Calculated properties

Crystal	Symmetry	Case	Theory	Remark	Result
ZnInGaO4 (zinc indium gallium oxide)	R3m, No. 160	Sn dopant on a Ga site, orientationally averaged, ordered configuration, +1 charge state, without scattering by free carriers	HSE06 (partly with r2SCAN force constants) + T-matrix and Boltzmann transport	the same calculation in r2SCAN missed its lab check on dopants that give free carriers; the defect's scattering is probably a little low; the real, disordered material conducts heat much less well	lattice thermal conductivity (LTC) with 1 × 10^17 defects/cm^3 at T = 300 K 25.4 W/m·K; phononic thermal conductivity at 300 K with 1 × 10¹⁸ defects per cubic centimeter 25.4 W/m·K; κL at 300 K with 1 × 10¹⁹ defects/cm³ 25.2 W/m·K; lattice thermal conductivity at 300 K for a defect concentration of 1 × 10²⁰ cm⁻³ 23.8 W/m·K; 300 K lattice thermal conductivity at a defect density of 1E21 cm-3 17.7 W/m·K
the gas-phase silylation NbCl5 + Si2H6 → Nb(SiH3)Cl4 + SiH3Cl	-	-	PW6B95-D3(BJ) on a saddle from the learned potential OrbMol-v2	not checked against measurements; DFT didn't confirm this saddle	electronic energy of the singlet transition state relative to the separated reactants 98.5 kJ/mol
amorphous InGaZnO_x (In/Ga/Zn molar ratio 4/2/3)	-	Zn atom (bonded to 4 O; 3.22 Å from the defect) at an O vacancy holding two H (charge 0; as two H on metals; the missing O was bonded to 2 In and 2 Ga; nearest metals Ga at 1.7 Å, Ga at 2.2 Å, In at 2.4 Å, In at 2.4 Å and Zn at 3.6 Å)	DFT-r2SCAN	not checked against measurements; a learned potential made the glass; with the core hole its sign may differ	initial-state Zn 1s core-level binding energy shift relative to the Zn average in the defect-free film -0.23 eV; initial-state Zn 1s core-level shift (CLS) from the same atom's binding energy in the pristine structure 0.14 eV
clean (100)-oriented TiN surface	-	reaction [C4H9S]* + MoOCl4 → Cl* + [C4H9S]MoOCl3 at a full inhibitor layer of butanethiol (bound by BuSH → C4H9S* + ½ H2; 5.6 per nm²), 1.78 nm² periodic slab model	r2SCAN+rVV10	not checked against measurements; from a constrained structure, not a true saddle; the products lie above the transition state; the reference layer relaxed to a lower form; the top may be a constrained point on the way into the layer	apparent activation energy relative to the separated reactants 0.62 eV